Computed values

Calculations on tetragonal Ge2N2S [I4/mmm, No. 139] with DFT (PBEsol) yield a min. optical phonon freq. at Γ (imag. as negative) of -205.6 1/cm.